DFT results

[r²SCAN+rVV10] CaO6SrTi2 (No. 63): volume per atom = 11.5 Å^3/atom
[GGA-PBEsol] L11 CuNi: volume per atom = 10.8 Å^3/atom